DFT results

Crystal & Space group & System & Method & Remark & Result \\
\hline
CdK$_2$SiTe$_4$ & Fmm2 & - & r2SCAN meta-GGA & - & hole effective mass (harmonic mean over directions) 0.647 m0; energy difference ΔE with respect to the I$\bar{4}$2m arrangement having 100% dissimilar-atom pairs 32.46 meV atom⁻¹ \\
Ga$_4$NP$_3$ & P3m1 & [1$\bar{1}$00] axis strained uniaxially by -1% & GFN1-xTB (tight binding) & - & volume per atom 20.2 Å^3/atom \\
ordered Hf$_{0.5}$Ti$_{0.5}$Sn$_2$Al$_3$ & I$\bar{4}$2m & - & r2SCAN meta-GGA & - & density 6.047 g/cm^3; average nearest-neighbor distance 2.819 Å; a 5.773 Å; unit cell dimension c 14.22 Å; mean distance between the tin site and the 9 closest atoms 2.962 Å \\
WSSe & P-6m2 & - & DFT-LDA & - & conduction-band effective mass 0.41 m0 \\
PtPdV$_6$ & Pm$\bar{3}$ & - & r2SCAN meta-GGA & - & density 9.190 g/cm^3; average nearest-neighbor distance 2.461 Å; a 4.787 Å; mean distance between the vanadium site and the 14 closest atoms 2.782 Å \\
V & Im$\bar{3}$m & [111] axis strained uniaxially by +2.25% & rSCAN & - & density of states within about 0.2 eV of the Fermi energy 1.672 states/eV per atom; average v$_F$ 4.086 10⁵ m/s \\
OsGe & P2$_1$3 & - & DFT (PBEsol) & - & volume per atom 14.5 Å^3/atom \\
Sb$_2$STe$_2$ & Cm & - & rev-vdW-DF2 & - & formation energy per atom -0.15 eV per atom \\
Bi$_4$PbCd$_3$Cu$_4$ & P$\bar{4}$3m & - & PBEsol+D3(BJ) & - & density of states within about 0.4 eV of the Fermi energy 0.351 states/eV per atom \\
W$_4$Nb$_5$ & I4/mmm & - & PET-OMAD-S (machine-learned potential) & - & volume per atom 16.7 Å^3/atom \\
V$_2$NbP & Cmcm & - & r2SCAN meta-GGA & - & longest V bond length in the first coordination shell 2.936 Å \\
AgC$_4$N$_3$ & Ima2 & - & DFT-LDA & - & calculated direct band gap 3.362 eV \\
FeHf$_5$ & C2/m & - & DFT (PBEsol) & - & density of states within about 0.2 eV of the Fermi energy 1.076 states/eV per atom \\
W$_3$Ta$_5$ & Im$\bar{3}$m & - & r2SCAN+D3(BJ)+SOC & - & formation energy per atom -0.06 eV per atom \\
SrAsH & R3m & under biaxial strain of +1.5% in the (0001) plane, other dimensions fixed & r2SCAN-L & - & conduction-band effective mass 0.40 m0 \\
C$_{34}$H$_{44}$ & P$\bar{1}$ & at 3 GPa & rVV10 & doubtful & hole effective mass (harmonic mean over directions) 3.761 m0 \\